crystal  symmetry  case  functional  result  experiment
zinc blende CdS  F-43m  uniaxially strained by -2% along [001]  HISS  computed VBM–CBM gap 2.5 eV  unstrained CdS (cubic, F-43m): band gap = 2.48 eV
TaCo2Al  Fm-3m  -2.25% uniaxial strain along [110]  DFT-r2SCAN  min. optical phonon freq. at Γ (imag. as negative) 202.0 cm^-1  -